DFT results

| formula | symmetry | case | functional | remark | result |
|---|---|---|---|---|---|
| dzharkenite (iron diselenide) | - | - | r²SCAN | - | vibrational free energy (50 K) 41 meV/atom; vibrational free energy (100 K) 39 meV/atom; vibrational free energy (200 K) 27 meV/atom; vibrational free energy (298 K) 4 meV/atom; vibrational free energy (600 K) -105 meV/atom; vibrational free energy (1000 K) -309 meV/atom |
| Sc2Ba3O5S | P4/mmm, No. 123 | valence-band holes | HSE06+SOC | - | Seebeck coefficient at 600 K (doping 1e+18 per cm³) 679 μV/K; Seebeck coefficient at 600 K (doping 1e+19 per cm³) 481 μV/K; Seebeck coefficient at 600 K (doping 1e+20 per cm³) 289 μV/K; Seebeck coefficient at 600 K (doping 1e+21 per cm³) 127 μV/K |
| ScAgCa2Te4 | P2/m, No. 10 | - | r2SCAN+rVV10 | has imaginary modes; without LO-TO splitting | highest zone-center phonon 238 cm⁻¹ |
| Mg2CaSbN | P4/mmm, No. 123 | T/K = 300 | r²SCAN | - | frequency below which heat is carried in 100 nm grains (50%) 112 cm-1; frequency below which heat is carried in 100 nm grains (90%) 271 cm-1 |
| As2Se3 | C2/m | at 300 K | r2SCAN+rVV10 | - | median free path (heat carriers) 12 nm; median speed (heat carriers) 1.7 km/s; median lifetime (heat carriers) 6.9 ps |
| ZnCdSe2 | P-4m2, No. 115 | - | HSE06+SOC | - | undoped carriers of each sign (900 K) 4.3e+14 per cm³ |
| BaSeF6 | R-3m | holes | r2SCAN+SOC | - | Seebeck coefficient at 900 K (doping 1e+18 per cm³) 801 μV/K; Seebeck coefficient at 900 K (doping 1e+19 per cm³) 603 μV/K; Seebeck coefficient at 900 K (doping 1e+20 per cm³) 405 μV/K; Seebeck coefficient at 900 K (doping 1e+21 per cm³) 208 μV/K |
| lithium erbium tetraphosphate (LiErP4O12) | C2/c, No. 15 | T/K = 600 | r²SCAN | - | median free path (heat carriers) 8.8 nm; median speed (heat carriers) 2.9 km/s; median lifetime (heat carriers) 2.9 ps |